Formula  Symmetry  System  Functional  Atomic volume [Å³ per atom]
ordered Sr0.5Ca0.5Cu2O3  Pmm2  -  DFT-PBEsol  12.5
PtTiNb2S8  P3m1  pressure: 3 GPa  r2SCAN+D3(BJ)  18.1